Within GGA-PBE, cubic CuInAl (110) in F-43m (thickness t = 6.5 Å) is found to have a mean nearest-neighbour (NN) spacing of 2.630 Å, a separation of the film's two opposite outermost atomic planes of 4.715 Å and a minimum distance between any two atoms of 2.598 Å.

The (010) surface of PdAuSn8 in C222 (5.9 Å film) was studied in GGA-PBE, where its mean nearest-neighbour (NN) spacing equals 2.795 Å, its separation of the film's two opposite outermost atomic planes equals 2.776 Å and its minimum distance between any two atoms equals 2.785 Å.

Within GGA-PBEsol, monoclinic FeTi2P2Cl2 (010) in Cm (thickness t = 8.2 Å) (remark: doubtful) is found to have a mean nearest-neighbour (NN) spacing of 2.256 Å, a separation of the film's two opposite outermost atomic planes of 7.825 Å and a minimum distance between any two atoms of 2.094 Å.

Within GGA-PBE, trigonal Ti3CN2 (10-10) in P-3m1 (thickness t = 7.9 Å) is found to have a mean nearest-neighbour (NN) spacing of 1.985 Å, a separation of the film's two opposite outermost atomic planes of 6.605 Å and a minimum distance between any two atoms of 1.895 Å.

The (110) surface of monoclinic CoGe in C2/m (3.6 Å film) was studied in GGA-PBE, where its mean nearest-neighbour (NN) spacing equals 2.277 Å, its separation of the film's two opposite outermost atomic planes equals 3.752 Å and its minimum distance between any two atoms equals 2.259 Å.

Within GGA-PBEsol, orthorhombic platinum silicide (100) (thickness t = 11.2 Å) is found to have a mean nearest-neighbour (NN) spacing of 2.392 Å, a separation of the film's two opposite outermost atomic planes of 10.14 Å and a minimum distance between any two atoms of 2.346 Å.

monoclinic Sc2InAlN4 (010) in C2/m (thickness t = 7.9 Å) was studied in GGA-PBE, where its mean nearest-neighbour (NN) spacing equals 2.057 Å, its separation of the film's two opposite outermost atomic planes equals 6.384 Å and its minimum distance between any two atoms equals 1.898 Å.

Within GGA-PBEsol, the (100) surface of CeNi2B2C in I4/mmm (3.6 Å film) is found to have a mean nearest-neighbour (NN) spacing of 1.808 Å, a separation of the film's two opposite outermost atomic planes of 1.906 Å and a minimum distance between any two atoms of 1.478 Å.

monoclinic aluminum niobate (001) in C2/m (thickness t = 6.2 Å) was studied in GGA-PBEsol, where its mean nearest-neighbour (NN) spacing equals 1.865 Å, its separation of the film's two opposite outermost atomic planes equals 4.598 Å and its minimum distance between any two atoms equals 1.786 Å.

Within GGA-PBEsol, trigonal B2NP (11-20) in P3m1 (thickness t = 5.8 Å) is found to have a mean nearest-neighbour (NN) spacing of 1.568 Å, a separation of the film's two opposite outermost atomic planes of 5.404 Å and a minimum distance between any two atoms of 1.443 Å.

Within GGA-PBE, orthorhombic Li2TaNbO6 (010) in Amm2 (thickness t = 13.3 Å) is found to have a mean nearest-neighbour (NN) spacing of 1.898 Å, a separation of the film's two opposite outermost atomic planes of 12.68 Å and a minimum distance between any two atoms of 1.781 Å.

An atomically thin sheet of trigonal InGaSeTe in P3m1 (3L) was studied in PBE+D3(BJ), where its mean nearest-neighbour (NN) spacing equals 2.646 Å, its thickness excluding van der Waals radii equals 21.75 Å and its avg. interlayer spacing equals 8.279 Å.

orthorhombic Li7Sn2 (100) in Cmmm (thickness t = 9.7 Å) was studied in GGA-PBEsol, where its mean nearest-neighbour (NN) spacing equals 2.701 Å, its separation of the film's two opposite outermost atomic planes equals 8.420 Å and its minimum distance between any two atoms equals 2.623 Å.

Within GGA-PBE, a (11-20) film of PtNiAl3 (about 8 Å thick, with Co for the outermost Al) is found to have a mean nearest-neighbour (NN) spacing of 2.399 Å, a thickness excluding van der Waals radii of 6.012 Å and a separation between a replacement atom and the closest atom in the rest of the thin film of 2.353 Å.

Within GGA-PBE, the (11-20) surface of delafossite CuInO2 in R-3m (6.7 Å film) is found to have a mean nearest-neighbour (NN) spacing of 1.919 Å, a separation of the film's two opposite outermost atomic planes of 5.103 Å and a minimum distance between any two atoms of 1.837 Å.

Within GGA-PBE, rhombohedral NbMn (10-10) in R-3m (thickness t = 3.4 Å) (remark: doubtful) is found to have a mean nearest-neighbour (NN) spacing of 2.231 Å, a separation of the film's two opposite outermost atomic planes of 2.120 Å and a minimum distance between any two atoms of 2.015 Å.

Within GGA-PBEsol, hexagonal RuIr (11-20) in P-6m2 (thickness t = 8.1 Å) is found to have a mean nearest-neighbour (NN) spacing of 2.569 Å, a separation of the film's two opposite outermost atomic planes of 6.526 Å and a minimum distance between any two atoms of 2.568 Å.

The (100) surface of Pb3S2Se in C2/m (19.3 Å film) was studied in GGA-PBE, where its mean nearest-neighbour (NN) spacing equals 2.869 Å, its separation of the film's two opposite outermost atomic planes equals 17.41 Å and its minimum distance between any two atoms equals 2.682 Å.

Within GGA-PBE, monoclinic Sn5Sb (010) in Cm (thickness t = 6.0 Å) is found to have a mean nearest-neighbour (NN) spacing of 3.092 Å, a separation of the film's two opposite outermost atomic planes of 3.935 Å and a minimum distance between any two atoms of 3.058 Å.

Within GGA-PBEsol, triclinic MgAl4 (010) in P-1 (thickness t = 18.8 Å) is found to have a mean nearest-neighbour (NN) spacing of 2.802 Å, a separation of the film's two opposite outermost atomic planes of 17.76 Å and a minimum distance between any two atoms of 2.696 Å.

Within GGA-PBEsol, t-hafnium oxide (100) (thickness t = 7.1 Å) is found to have a mean nearest-neighbour (NN) spacing of 1.995 Å, a separation of the film's two opposite outermost atomic planes of 5.611 Å and a minimum distance between any two atoms of 1.980 Å.

Within GGA-PBEsol, rhombohedral AlInN2 (11-20) in R3m (thickness t = 8.2 Å) is found to have a mean nearest-neighbour (NN) spacing of 1.915 Å, a separation of the film's two opposite outermost atomic planes of 7.030 Å and a minimum distance between any two atoms of 1.809 Å.

Within r²SCAN, hexagonal Ta5NbN6 (10-10) in P-62m (thickness t = 13.5 Å) is found to have a mean nearest-neighbour (NN) spacing of 2.044 Å, a separation of the film's two opposite outermost atomic planes of 12.73 Å and a minimum distance between any two atoms of 1.934 Å.

t-tellurium (10-11) (thickness t = 11.6 Å) was studied in GGA-PBEsol (remark: doubtful), where its mean nearest-neighbour (NN) spacing equals 2.798 Å and its minimum distance between any two atoms equals 2.645 Å.

Within GGA-PBEsol, cubic MnZn (110) in Pm-3m (thickness t = 4.2 Å) is found to have a mean nearest-neighbour (NN) spacing of 2.579 Å, a separation of the film's two opposite outermost atomic planes of 2.682 Å and a minimum distance between any two atoms of 2.579 Å.

monoclinic GaAl2 (100) in C2/m (thickness t = 7.0 Å) was studied in GGA-PBEsol, where its mean nearest-neighbour (NN) spacing equals 2.822 Å, its separation of the film's two opposite outermost atomic planes equals 4.670 Å and its minimum distance between any two atoms equals 2.819 Å.

orthorhombic CdHgZnTe3 (100) in Imm2 (thickness t = 9.0 Å) was studied in r²SCAN, where its mean nearest-neighbour (NN) spacing equals 2.705 Å, its separation of the film's two opposite outermost atomic planes equals 7.413 Å and its minimum distance between any two atoms equals 2.599 Å.

Within GGA-PBEsol, orthorhombic ZrTiNbN3 (010) in Imm2 (thickness t = 6.6 Å) is found to have a mean nearest-neighbour (NN) spacing of 2.106 Å, a separation of the film's two opposite outermost atomic planes of 4.591 Å and a minimum distance between any two atoms of 2.002 Å.

Within GGA-PBEsol, tetragonal TiTa2N3 (001) in I4/mmm (thickness t = 19.5 Å) is found to have a mean nearest-neighbour (NN) spacing of 2.113 Å, a separation of the film's two opposite outermost atomic planes of 17.57 Å and a minimum distance between any two atoms of 2.021 Å.

Within GGA-PBE, monoclinic Ge2SiN4 (010) in P21/m (thickness t = 6.1 Å) is found to have a mean nearest-neighbour (NN) spacing of 1.735 Å, a separation of the film's two opposite outermost atomic planes of 5.111 Å and a minimum distance between any two atoms of 1.631 Å.

Within GGA-PBE, the (11-20) surface of 1H-CaAlSi in P-6m2 (8.4 Å film) is found to have a mean nearest-neighbour (NN) spacing of 2.687 Å, a separation of the film's two opposite outermost atomic planes of 6.754 Å and a minimum distance between any two atoms of 2.418 Å.

Within GGA-PBEsol, orthorhombic Ru3Pt (100) in Imm2 (thickness t = 6.8 Å) is found to have a mean nearest-neighbour (NN) spacing of 2.572 Å, a separation of the film's two opposite outermost atomic planes of 5.522 Å and a minimum distance between any two atoms of 2.520 Å.